DFT results

Calculations on Sr2SiGeF2 [No. 8] with PET-MAD-S 1.6+D3(BJ) (machine-learned potential) yield an energy of mixing from SrGeF and SrSiF in the R-3m structure of 3.753 meV/atom.
Calculations on Sr4SiGe3F4 [Pm] with HSE06 yield an energy of mixing from SrGeF and SrSiF in the R-3m structure of 2.248 meV/atom.